formula	space group	theory	bulk/shear modulus ratio	longitudinal wave speed c<sub>L</sub> [km/s]	shear wave velocity [km/s]	average sound velocity [km/s]	θ<sub>D</sub> [K]	minimum lattice thermal conductivity κ<sub>min</sub> [W m-1 K-1]
Al<sub>2</sub>GeO<sub>4</sub>	Ama2, No. 40	r²SCAN	1.70	5.77	3.32	3.68	458	1.2